DFT results

the reaction HF* → F* + H* on Si-terminated tetragonal MoSi2(112) precovered with 9.7 F per nm², 1.24 nm² cell
functional: rev-vdW-DF2
remark: this method missed its lab check on clean surfaces' barriers; the surface itself rearranges; may include a further rebuilding of the surface
barrier height from the adsorbed reactant to the transition state: 0.65 eV
Ea,rev (from separately adsorbed products): 1.37 eV
transition-state level on the energy profile, with the gas-phase reactant as zero: 0.34 eV
transition-state energy relative to that on the clean surface, both referenced to the gas phase: 0.25 eV

lithium- and hafnium-codoped wurtzite GaN, with 12.5% and 25% of cation sites occupied, respectively, unstressed, disorder represented by a single Ga₃₀Hf₁₂Li₆N₄₈ quasirandom cell
functional: HSE06 on r2SCAN+rVV10 geometries
remark: this method missed its lab check
computed band gap (counting any defect levels): 2.77 eV

polar orthorhombic (Pca21) ZrO2 with La on 6.25% of the cation sites and compensating vacancies on 1.56% of the O sites, clamped to the polar phase's (111) plane at -2% biaxial strain, in its own lowest orientation, one quasi-random Zr30La2O63 cell
functional: r2SCAN+rVV10
cell volume normalized per cation site: 33.99 Å3
average in-plane stress (positive = tensile, negative = compressive): -6.8 GPa

pristine GaN(101̄0), ordered monolayer of the thiol C10H5F17S (R-SH → RS* + H*, R = 1H,1H,2H,2H-perfluorodecyl, H* on a surface anion), molecules packed at 3.04 per nm², 1 to a cell
functional: optB88-vdW on rev-vdW-DF2 geometries
remark: this kind of calculation missed its lab check; such changes were mostly too negative
coating-induced work function change Δφ from the vacuum level shift under flat-band conditions: 0.18 eV

β-Ga2O3 (space group C2/m), S on O's site next to a vacancy of Ga, on the Ga site with 4 O neighbours at a mean 1.84 Å and the O site with 4 Ga neighbours at a mean 2.01 Å, net spin 1 μB at charge +2 and 0 μB at charge +1, in a metastable form at charge +2 and +1
functional: HISS
remark: it has rearranged away from the named sites; one charge is never the lowest (negative U); the same atoms are lower as another defect; this method missed its lab check
transition level ε(2+/+) measured from the VBM: 2.29 eV
transition level ε(2+/+) measured down from the CBM: 3.10 eV

gaseous Cr(CO)4(PMe3)⁻, anion of: tetracarbonyl(trimethylphosphine)chromium
functional: ωB97M-V//ωB97X-D3(BJ)
lowest-energy spin multiplicity: 2

α-cristobalite SiO₂(101) with a single-silanol density of 4.9 nm⁻², band of the Zr-O stretch of OH bonded to Zr (mixed with the motion of the slab's own bonds; one mode per cell) at the reacting site after the step Zr-O-H* + HfCl4 → Zr-O-HfCl3* + HCl (earlier: ZrCl4 binds at O-H and loses Cl as HCl, then H2O replaces the grafted group's Cl with OH, releasing HCl (three times)), lateral cell size 1.6 nm²
functional: GGA-PBEsol
remark: not checked against measurements; the product may have lower forms; less sure, as it couples to atoms that were held; rough, from few k-points
integrated IR absorption intensity per cell, summed over both in-plane polarisations: 180 km/mol

pristine NiSi(010) in the Pnma setting with b as the smallest lattice parameter, O atom (bonded to C and Si; one of 2 alike) of intact adsorbed Si(OEt)4, surface concentration Γ = 0.44 nm⁻²
functional: PBEsol ΔSCF on r2SCAN+rVV10 geometries
remark: not checked against measurements; the thin slab distorts; the surface is metastable, as it has a lower form
core-level O 1s binding-energy shift (relative to O bonded to C and Si in gaseous Si(OEt)4, after adding the adsorbate-free surface's work function): 0.87 eV